First-principles data

Q: What does r2SCAN molecular dynamics give for the recoil ejection of SiF from the surface of (100) silicon substrate, originally bare with buckled dimers in a p(2×2) pattern, that has taken up 3.4 × 10¹⁴ HF/cm² (one run with SiF recoiling as a unit at an initial 8.667 eV along the outward normal, bound to the surface by 3 Si–Si bonds, its Si starting 1.51 Å below the uppermost atom, 1.18 nm² supercell at 0 K)?
A: The net restoring force F acting on the recoiling SiF at 100.3 fs is 0.88 eV/Å, the net restoring force F acting on the recoiling SiF at 127.3 fs is 0.51 eV/Å and the net restoring force F acting on the recoiling SiF at 158.8 fs is 0.28 eV/Å.